{"formula": "CsCl-type TiRu", "case": "+0.75% uniaxial strain along [111]", "xc": "DFT (LDA)", "density of states within about 0.2 eV of the Fermi level [states/eV per atom]": 0.262, "mean Fermi velocity [10⁵ m/s]": 7.115, "energy relative to the unstrained cell [meV/atom]": 0.585, "uniaxial stress, positive in tension [GPa]": 1.802}